| Formula | Symmetry | Case | Method | Electrical resistivity at 300 K [uOhm cm] |
|---|---|---|---|---|
| W$_3$Ta$_2$C$_5$ | #187 | at the lattice parameters of W$_3$Mo$_2$C$_5$ | r²SCAN | 26.9 |